Calculated properties

CaAl₂P₂ (R3̄m) by vdW-DF3-opt2 (remark: doubtful: the gap is so narrow that the bands may be inverted) -> hole mass (harmonic mean over directions) 0.220 m_e
SiC (Imm2), +1.6% biaxial strain in the (100) plane by GW (G0W0@r2SCAN) -> theoretical smallest direct gap 2.510 eV; vs lab value: unstrained SiC (cubic, F-43m): smallest direct gap = 6.0 eV (300 K)
TaNbPt₃ (Cmcm) by AM05 (remark: doubtful) -> density of states within about 0.2 eV of the Fermi level 0.618 states/eV per atom
BaSrCa₂Ge₂ (Pmn2₁), lattice fixed to that of BaSrCa₂Sn₂ by DFT (PBEsol) -> theoretical smallest direct gap 0.368 eV
ordered CdS₀.₅Se₀.₅ (Pmm2) by DFT (PBEsol) -> volume 26.4 Å³ per atom
BeSnSb₂ (I4̄2d) by r2SCAN+rVV10 -> theoretical band gap 0.24 eV
ordered Cs₀.₅Li₀.₅I (P4/nmm) by r2SCAN meta-GGA (remark: without LO-TO splitting) -> highest zone-center phonon 321 cm⁻¹
YAlIn2F8 (P-1) by r2SCAN+rVV10 (remark: doubtful: the cell and its end members may not have kept one structure) -> energy of mixing from AlInF4 and YInF4 in the C2/c structure -4.917 meV/atom
NbCoSi (P-62m) by DFT (PBEsol) -> shear modulus (Hill average) 120.4 GPa, Young's modulus (Hill average) 307.9 GPa, elastic constant C11 373.1 GPa, elastic constant C12 146.3 GPa, elastic constant C13 175.5 GPa, elastic constant C33 344.9 GPa
InBiO₂ (P6₃/mmc) by HSE06 hybrid DFT (remark: without LO-TO splitting) -> highest zone-center phonon 544 cm⁻¹
Al₈N₅P₃ (P3m1) by PET-OMat-S (machine-learned potential) -> volume 13.8 Å³ per atom
Al₃InP₂AsSb (P1) by HSE06 hybrid DFT -> mean distance from Al to its 4 nearest neighbours 2.473 Å
Na₂PbCdCl₆ (R3) by DFT (PBEsol) -> static dielectric constant 10.3
BaSrIrNiO6 (F-43m) by HSE06 hybrid DFT -> density 7.565 g/cm³, mean distance to the nearest neighbour 2.109 Å, lattice constant a 7.948 Å, mean distance from Ba to its 12 nearest neighbours 2.811 Å, mean distance from Sr to its 12 nearest neighbours 2.811 Å
Pd₂AgGa (I4/mmm) by HSE06 hybrid DFT -> lowest optical phonon at the zone centre (negative if imaginary) 116.7 cm⁻¹
Ga2B5N6P (R3m) by HSE06 hybrid DFT -> volume 8.2 Å³ per atom
TiSiO₄ (Cmmm), at p = 15 GPa by r2SCAN meta-GGA -> longest distance from Si to its first shell of neighbours 1.786 Å, change in volume -4.883 %
Sb₄Al₄P₃As₅ (Cm) by PBE0 -> theoretical band gap 0.99 eV
LaGa₂Si₂ (P3̄m1) by AM05 -> density of states within about 0.2 eV of the Fermi level 0.423 states/eV per atom
Cr₃WSb₈ (P422), (110)-plane biaxial strain: -3.6% by r2SCAN+rVV10 -> density of states within about 0.4 eV of the Fermi level 0.504 states/eV per atom, spin polarisation near the Fermi level 22.37 %, largest spin moment on one atom 3.587 μB, energy relative to the unstrained cell 29.18 meV/atom, mean in-plane stress, positive in tension -6.410 GPa
CoSnSi (P2₁/m) by WC -> density of states within about 0.2 eV of the Fermi level 0.362 states/eV per atom
AcZn2PAsN3 (Cm) by PET-OMat-S (machine-learned potential) -> elastic Debye temperature 260.2 K
KAlS₂ (I4̄2d) by r2SCAN meta-GGA (remark: without LO-TO splitting) -> highest zone-center phonon 454 cm⁻¹
TiNbRu2 (P4/mmm), +2.4% shear strain between [100] and [001] by DFT (PBEsol) -> lowest optical phonon at the zone centre (negative if imaginary) 112.0 cm⁻¹